When cesium silver bismuth chloride double perovskite is calculated with rev-vdW-DF2, the formation enthalpy is -1.51 eV/atom.
When rock-salt KCl in Fm-3m is calculated with HSEsol, the formation enthalpy is -2.10 eV/atom. Experiment gives it a formation enthalpy of -104.4 kcal/mol (from solid metal and gaseous halogen).
When zircon-type yttrium arsenate is calculated with revPBE+D3, the formation enthalpy is -2.35 eV/atom.
When ZnBr2 in I41/acd is calculated with r²SCAN+rVV10, the formation enthalpy is -1.01 eV/atom. Measurements on ZnBr2 (I41/acd) find a formation enthalpy of -328.65 kJ/mol (298.15 K).
We ran r²SCAN+rVV10 on barite-type lead(II) sulfate and found that its formation enthalpy is -1.64 eV/atom. Measurements on it find a formation enthalpy of -920 kJ/mol, or -1.59 eV/atom (orthorhombic).
We ran revPBE on B2 MgAg and found that its formation enthalpy is -0.24 eV/atom. Experiment gives it a formation enthalpy of -37.6 kJ/mol (B2).
When rock-salt SnTe in Fm-3m is calculated with BEEF-vdW, the formation enthalpy is -0.29 eV/atom. Measurements on it find a formation enthalpy of -60.7 kJ/mol (298 K).
We ran DFT (PBE) on orthorhombic dinickel silicide and found that its formation enthalpy is -0.55 eV/atom. Experimentally, it has a formation enthalpy of -0.484 eV/atom (298 K).
We ran PBE+D3 on iridium trisilicide in P63mc, hexagonal and found that its formation enthalpy is 0.03 eV/atom.
We ran r²SCAN+rVV10 on chromium monoboride in Cmcm, orthorhombic and found that its formation enthalpy is -0.44 eV/atom. When it is measured, the formation enthalpy is -75.4 kJ/mol (orthorhombic).
We ran RPA on Zr5Ge3 in P63/mcm, hexagonal (geometry optimized with r2SCAN) (remark: from hcp Zr) and found that its formation enthalpy is -0.86 eV/atom.
When CeWO4Cl in Pc, monoclinic is calculated with revPBE, the formation enthalpy is -2.45 eV/atom.